Within PBE, TaW2Mo (P2/m) is found to have a min. optical phonon freq. at Γ (imag. as negative) of 142.2 cm⁻¹. Within PBE, trigonal CoNiCu (P3m1, #156) (-3% uniaxial strain along [1-100]) is found to have a volume of 11.1 A^3/atom.